α-cristobalite SiO2(101) with a surface NH2 density of 4.9 nm⁻², reaction N-H* + HfCp(NMe2)3 → N-Hf(NMe2)3* + CpH (HfCp(NMe2)3 = (cyclopentadienyl)tris(dimethylamido)hafnium), surface cell area 1.63 nm²; r2SCAN+rVV10 (remark: not checked against measurements; the slab has a lower form; the surface is metastable, as it has a lower form); reaction energy (from the separated reactants to the adsorbed products): -0.27 eV; reaction energy (from the separated reactants to the separated products): 0.18 eV; desorption energy of the gaseous product: 0.45 eV
clean TiN(100), reaction Ru(tmm)(CO)3 → Ru(tmm)(CO)2* + CO* (Ru(tmm)(CO)3 = tricarbonyl(trimethylenemethane)ruthenium) at a full inhibitor layer of dichlorodimethylsilane (bound by SiMe2Cl2 → SiC2H6Cl* + Cl*; 1.7 per nm²), less one molecule per cell,, surface cell area 1.78 nm²; rev-vdW-DF2//r2SCAN+rVV10 (remark: not checked against measurements); reaction energy (from the separated reactants to the adsorbed products): 0.00 eV
amorphous Si3N4 with 4.3 NH2 and 4.3 NH per nm², reaction N-H* + Ru(EtCp)2 → N-Ru(EtCp)* + EtCpH (Ru(EtCp)2 = bis(ethylcyclopentadienyl)ruthenium) at a full inhibitor layer of (3-aminopropyl)triethoxysilane (bound by APTES → SiC9H22NO3* + H*; 1.7 per nm²), 1.16 nm² cell; HSE06-D3(BJ)//r2SCAN+rVV10 (remark: not checked against measurements; its edge-sharing tetrahedra may be unusually reactive; one patch of a glass that a learned potential made; the reference layer relaxed to a lower form; the slab has a lower form); reaction energy (from the separated reactants to the adsorbed products): 1.74 eV
hexagonal-phase La2O3(0001) hydroxylated to 10.0 OH groups/nm², reaction Ru(tmm)(CO)3 → RuC7H6O3* (in which the surface's O-H bond parts; Ru(tmm)(CO)3 = tricarbonyl(trimethylenemethane)ruthenium) at a full inhibitor layer of aniline (bound by aniline + OH* → C6H6N* + H2O; 3.3 per nm²), surface cell area 1.20 nm²; rev-vdW-DF2//r2SCAN+rVV10 (remark: not checked against measurements; includes a rearrangement of the surface; other bonds change too; the inhibitors move aside, over an unknown barrier; the slab has a lower form; the surface has many forms, and lower ones may exist); reaction energy (from the separated reactants to the adsorbed products): -0.41 eV